Simulation summary

Within DFT (r2SCAN), a silver/AlGaSb$_2$(001) stack is found to have a specific interface energy γ$_i$ of 0.68 J/m2.
PbZr0.25Hf0.75O3/BaTiO3 on BaTiO3(001) was studied in a dielectric-dependent hybrid with spin–orbit coupling, where its valence band offset (PbZr$_{0.25}$Hf$_{0.75}$O$_3$ relative to BaTiO$_3$) equals 0.535 eV, its computed band gap of PbZr$_{0.25}$Hf$_{0.75}$O$_3$ equals 2.893 eV and its computed band gap of BaTiO$_3$ equals 3.187 eV.
α-FeSi2 on Si(001), with segregated As was studied in r2SCAN with HSE06 band edges (remark: this method failed its lab check), where its φ$_{Bn}$ equals 0.49 eV and its φ$_{Bp}$ equals 0.63 eV.
Within r2SCAN+rVV10, C2/m NbSb2(20-1) on Fm-3m Ag(100) is found to have a work of separation (WoS) of 1.59 J/m2, a shortest interatomic distance across the interface of 2.66 Å and a contact potential difference V$_{CPD}$ of 0.55 eV.
Al0.4375Ga0.5625As/GaAs on GaAs(001) was studied in HSE06 with spin–orbit coupling, where its conduction band offset (GaAs relative to Al$_{0.4375}$Ga$_{0.5625}$As) equals -0.359 eV, its valence band offset (Al$_{0.4375}$Ga$_{0.5625}$As relative to GaAs) equals -0.252 eV, its computed band gap of Al$_{0.4375}$Ga$_{0.5625}$As equals 1.916 eV and its computed band gap of GaAs equals 1.304 eV.
a sodium/AlGaN$_2$(000$\bar{1}$) stack was studied in DFT (r2SCAN), where its specific interface energy γ$_i$ equals 1.70 J/m2.
Pm-3m LuMg(100) on Cmcm InI(010) was studied in r2SCAN+rVV10 with HSE06 band edges (remark: this method failed a lab check: a barrier's change between two metals on one substrate), where its φ$_{Bn}$ equals 0.13 eV and its φ$_{Bp}$ equals 1.28 eV.
aluminum arsenide (110) [F$\bar{4}$3m]/zinc germanium arsenide (110) [I$\bar{4}$2d], coincidence cell 4 was studied in r2SCAN+rVV10 (remark: this method missed its lab check), where its valence band offset (AlAs relative to ZnGeAs$_2$) equals -0.58 eV and its conduction band offset (AlAs relative to ZnGeAs$_2$) equals 0.50 eV.